DFT results

TaI5 adsorbed on Al-terminated Al3Ta(110) precovered with 3.6 CH3CH(CH2)CH3 per nm², 1.4 nm² cell
functional: rev-vdW-DF2
remark: the layer rearranges into a higher form than its reference, and a lower one may exist
max. Ta-I bond length (adsorbate): 2.72 Å